Task: estimate the r²SCAN+rVV10 result for OH adsorbed on α-cristobalite SiO$_{2}$(101) with 4.9 F per nm² (coverage 0.61 per nm², intact).
Answer: surface deformation energy 0.02 eV, deformation energy of the adsorbate 0.00 eV, adsorbate-surface interaction energy relative to the deformed fragments -0.31 eV, non-local dispersion part of the adsorption energy -0.09 eV, ΔZPE_ads 0.05 eV and highest harmonic vibrational frequency of the adsorbate 3706 cm-1